Calculated properties

SbAsF6 [Fdd2] by r2SCAN, of the electrons alone, at long wavelengths => refractive index 1.567, birefringence 0.077
Bi2MgI2 [R-3m] by rev-vdW-DF2 => volume 37.3 Å³/atom